In₂GaAlO₆ (No. 146), +3% biaxial strain in the (0001) plane, other dimensions held by GGA-PBEsol -> strain-induced change in total energy 26.45 meV atom⁻¹, direction-averaged in-plane stress σip (positive for tension) 12.92 GPa, harmonic average of the effective mass of holes over crystal directions 2.551 m_e
GaAlSb₂ (No. 156), -1% biaxial strain in the (10-10) plane by PET-OMAD-S (machine-learned potential) -> lowest zone-centre optic mode frequency (negative when imaginary) 29.26 cm⁻¹
CdHgIn₂Al₂O₈ (No. 6), -0.8% biaxial strain in the (001) plane by PET-OMAD-S (machine-learned potential) -> strain-induced change in total energy 1.108 meV atom⁻¹, direction-averaged in-plane stress σip (positive for tension) -1.833 GPa
AuSi2N3 (Cmc21), +2.4% biaxial strain in the (100) plane, other dimensions held by GGA-PBEsol -> strain-induced change in total energy 13.29 meV atom⁻¹, direction-averaged in-plane stress σip (positive for tension) 8.403 GPa
TaPBr, free-standing 2D crystal by rVV10 -> N(E) within ~0.2 eV of EF 0.895 states/eV per atom
ZnSnF₆ (zinc hexafluorostannate) (No. 6), -4.5% biaxial strain in the (100) plane by r2SCAN+rVV10 -> strain-induced change in total energy 20.34 meV atom⁻¹, direction-averaged in-plane stress σip (positive for tension) -4.824 GPa
MgHfO3 (C2/m) by GGA-PBEsol -> conduction-band effective mass 1.55 m_e
Mg₂HgZnO₄ (No. 99), +2.4% shear strain between [110] and [001] by GGA-PBE -> strain-induced change in total energy 0.814 meV atom⁻¹, stress in shear 0.922 GPa
WNbS₄ (No. 187) by r²SCAN -> N(E) within ~0.2 eV of EF 0.412 states/eV per atom
Ge3Si3N8 (Cc), +1.5% shear strain between [010] and [001] by r²SCAN -> theoretical smallest direct gap 4.005 eV
ZrSn₃C₄ (No. 215), +1.5% uniaxial strain along [001] by RPBE -> conduction-band effective mass 0.39 m_e
TiCoSi4 (F222), at 20 GPa by rev-vdW-DF2 -> N(E) within ~0.2 eV of EF 0.643 states/eV per atom
FeNi₃B₂ (No. 42), +0.75% biaxial strain in the (100) plane by PET-OMat-S (machine-learned potential) -> V/N 8.9 Å³/atom
Cd₂Zn₃S₃Se₂ (No. 160), -1.5% uniaxial strain along [0001] by DFT-LDA -> strain-induced change in total energy 1.481 meV atom⁻¹, σ_uniaxial (tensile > 0) -1.398 GPa
CuAu-ordered Ga₂AsP by rSCAN -> V/N 21.7 Å³/atom
RbF (rubidium fluoride) (No. 225), -1% uniaxial strain along [110] by PET-MAD-S 1.6 (machine-learned potential) -> strain-induced change in total energy 0.256 meV atom⁻¹, σ_uniaxial (tensile > 0) -0.319 GPa
Al₂AsP (No. 160), +0.5% biaxial strain in the (11-20) plane by GGA-PBE -> strain-induced change in total energy 0.545 meV atom⁻¹, direction-averaged in-plane stress σip (positive for tension) 0.784 GPa
RbNbF₃ (No. 221) by CHGNet 0.3.0 (machine-learned potential) -> V/N 17.5 Å³/atom
Ba₂PbSnO₆ (No. 225), at 6 GPa by MACE-MPA-0 (machine-learned potential) -> V/N 14.9 Å³/atom
Pb₂ZrTiO₆ (PZT 50/50) (No. 123), at 5 GPa by HSE -> theoretical band gap Eg 3.32 eV
Rb₂AgSbO₄ (No. 11), on the lattice of Rb2AgAsO4 by HSE06@PBE -> theoretical smallest direct gap 2.389 eV
InBPSb (No. 160), at 1.5 GPa by GGA-PBEsol -> lowest zone-centre optic mode frequency (negative when imaginary) 60.64 cm⁻¹
Pt₃Hg (No. 221), +1.6% biaxial strain in the (111) plane, other dimensions held by WC -> N(E) within ~0.2 eV of EF 1.048 states/eV per atom, average band velocity magnitude at EF 3.669 10⁵ m/s
BaSrTi₂O₆ (BST50) (No. 123) by r²SCAN -> conduction-band effective mass 0.62 m_e